Computed values

crystal & system & functional & remark & enthalpy change from reactants to products at 298 K [kJ/mol] \\
\hline
gas-phase protolysis Ni(EtCp)2 + HCOOH → Ni(EtCp)(HCOO) + EtCpH & EtCpH: 1-ethylcyclopentadiene & PW6B95-D3(BJ)//ωB97X-D3(BJ) & the same calculation in ωB97M-V missed its lab check on transition metals' reaction enthalpies & 33.5 \\